1. SiC7 [No. 215], +0.8% equibiaxial strain in (001): GFN1-xTB (tight binding) energy relative to the unstrained structure 2.038 meV atom⁻¹, average in-plane stress (tensile positive) 5.807 GPa
2. MgZnBi4O12 [Pm], -1.6% biaxial strain in the (001) plane: PET-OMat-S+D3(BJ) (machine-learned potential) energy relative to the unstrained structure 4.190 meV atom⁻¹, average in-plane stress (tensile positive) -3.212 GPa
3. SnSSe [R3m], -1.6% uniaxial strain along [1-100]: DFT (PBE) energy relative to the unstrained structure 1.233 meV atom⁻¹, uniaxial stress σ (positive in tension) -0.924 GPa
4. AgLiS [No. 63], +2% equibiaxial strain in (010): PET-OMAD-S (machine-learned potential) energy relative to the unstrained structure 1.972 meV atom⁻¹, average in-plane stress (tensile positive) 0.803 GPa
5. RuCoPdNi [No. 47], -3% equibiaxial strain in (001): PET-OMat-S (machine-learned potential) energy relative to the unstrained structure 23.12 meV atom⁻¹, average in-plane stress (tensile positive) -10.40 GPa
6. ZrSn2S6, nanosheet, biaxial in-plane strain ε = +1%: DFT (PBE) energy relative to the unstrained structure 1.682 meV atom⁻¹, average in-plane stress σ_2D (+ tensile, − compressive) 0.773 N/m
7. ZrO2 [No. 137], uniaxial [110] strain of -1%: DFT (PBEsol) energy relative to the unstrained structure 1.592 meV atom⁻¹, uniaxial stress σ (positive in tension) -4.296 GPa
8. HfTiO4 [No. 47], +6.75% shear deformation between [001] and [100]: PET-OMat-S (machine-learned potential) energy relative to the unstrained structure 16.87 meV atom⁻¹, shearing stress 6.781 GPa
9. W2Se3Te, nanosheet, +0.75% in-plane uniaxial strain perpendicular to the shortest lattice vector: DFT (PBE) energy relative to the unstrained structure 0.571 meV atom⁻¹, 2D uniaxial stress σ (positive in tension) 0.778 N/m
10. BiSb3Te6 [No. 8], -2.4% equibiaxial strain in (100): PBE+D3(BJ) energy relative to the unstrained structure 8.199 meV atom⁻¹, average in-plane stress (tensile positive) -1.703 GPa
11. cubic Rb2SnBr6, -1.5% equibiaxial strain in (110): DFT (PBEsol) energy relative to the unstrained structure 1.335 meV atom⁻¹, average in-plane stress (tensile positive) -0.405 GPa
12. TiSi2C3 [No. 156], -3% equibiaxial strain in (0001): PET-OMat-S (machine-learned potential) energy relative to the unstrained structure 29.29 meV atom⁻¹, average in-plane stress (tensile positive) -14.42 GPa
13. Sr2ZnN2 [I4/mmm], -1% biaxial strain in the (001) plane: DFT (PBEsol) energy relative to the unstrained structure 2.032 meV atom⁻¹, average in-plane stress (tensile positive) -1.551 GPa
14. W2MoS3Se3, nanosheet, +3.6% in-plane uniaxial strain perpendicular to the shortest lattice vector: Stillinger-Weber (force field) energy relative to the unstrained structure 13.29 meV atom⁻¹, 2D uniaxial stress σ (positive in tension) 3.872 N/m
15. γ′-TaCo3, +3% equibiaxial strain in (111): EAM (force field) energy relative to the unstrained structure 25.72 meV atom⁻¹, average in-plane stress (tensile positive) 10.52 GPa
16. PbGe [No. 216], +2.25% biaxial strain in (110), no Poisson relaxation: PET-OMat-S (machine-learned potential) energy relative to the unstrained structure 9.815 meV atom⁻¹, average in-plane stress (tensile positive) 2.087 GPa
17. Fe9PtPd2 [No. 65], +1.8% shear deformation between [100] and [010]: PET-OMat-S (machine-learned potential) energy relative to the unstrained structure -0.112 meV atom⁻¹, shearing stress 0.169 GPa
18. MgCd4O5 [No. 8], uniaxial [010] strain of +2%: HSE03 (remark: doubtful: it includes the strain energy of another functional's geometry) energy relative to the unstrained structure 0.742 meV atom⁻¹
19. Ba4PbTi5O15 [No. 123], +2.25% equibiaxial strain in (001): DFT (PBE) energy relative to the unstrained structure 11.44 meV atom⁻¹, average in-plane stress (tensile positive) 6.224 GPa
20. Nb3Sb [No. 223], -3.6% equibiaxial strain in (001): CHGNet 0.3.0 (machine-learned potential) energy relative to the unstrained structure 39.48 meV atom⁻¹, average in-plane stress (tensile positive) -10.66 GPa
21. Ti2PdAu [No. 25], +1.5% axial strain along [001] at fixed cross-section: EAM (force field) energy relative to the unstrained structure 1.940 meV atom⁻¹, uniaxial stress σ (positive in tension) 2.333 GPa
22. GeSi3C4 [No. 156], -0.5% equibiaxial strain in (0001): GFN1-xTB (tight binding) energy relative to the unstrained structure 0.855 meV atom⁻¹, average in-plane stress (tensile positive) -2.385 GPa
23. WSe3 [No. 113], -1.6% equibiaxial strain in (001): MACE-MPA-0+D3(BJ) (machine-learned potential) (remark: doubtful: it relaxed to a cell whose proportions differ from the given one's by over 8%) energy relative to the unstrained structure 1.663 meV atom⁻¹, average in-plane stress (tensile positive) -0.591 GPa
24. Mg3SnSe2Te2 [No. 47], uniaxial [001] strain of +2.25%: PET-OMAD-S (machine-learned potential) energy relative to the unstrained structure 2.840 meV atom⁻¹, uniaxial stress σ (positive in tension) 1.653 GPa
25. Hg6SSe2Te3 [No. 156], +3.6% shear deformation between [0001] and [1-100]: PET-OMat-S (machine-learned potential) energy relative to the unstrained structure 1.570 meV atom⁻¹, shearing stress 0.423 GPa
26. W2Mo [No. 67], +1.2% equibiaxial strain in (001): PET-MAD-S 1.6 (machine-learned potential) energy relative to the unstrained structure 5.447 meV atom⁻¹, average in-plane stress (tensile positive) 4.550 GPa
27. CdZnW2O8 [No. 3], +3% equibiaxial strain in (100): PET-OMat-S (machine-learned potential) energy relative to the unstrained structure 13.12 meV atom⁻¹, average in-plane stress (tensile positive) 5.528 GPa
28. Cd4SSe2Te [Cm], -1% uniaxial strain along [010]: PET-MAD-S 1.6 (machine-learned potential) energy relative to the unstrained structure 0.398 meV atom⁻¹, uniaxial stress σ (positive in tension) -0.430 GPa
29. SnSi2Ge3 [No. 119], +2.4% shear deformation between [100] and [001]: MACE-MPA-0 (machine-learned potential) energy relative to the unstrained structure 1.450 meV atom⁻¹, shearing stress 0.812 GPa
30. Nb6PtAu [No. 200], -2.4% equibiaxial strain in (001): MACE-MPA-0 (machine-learned potential) energy relative to the unstrained structure 24.40 meV atom⁻¹, average in-plane stress (tensile positive) -9.846 GPa
31. PbGe2Se3 [No. 164], +1.6% biaxial strain in (0001), no Poisson relaxation: DFT (PBE) energy relative to the unstrained structure 4.395 meV atom⁻¹, average in-plane stress (tensile positive) 1.796 GPa
32. Rb2PtS2 [Immm], +3% biaxial strain in the (001) plane, other dimensions held: PET-OMAD-S (machine-learned potential) energy relative to the unstrained structure 14.78 meV atom⁻¹, average in-plane stress (tensile positive) 2.869 GPa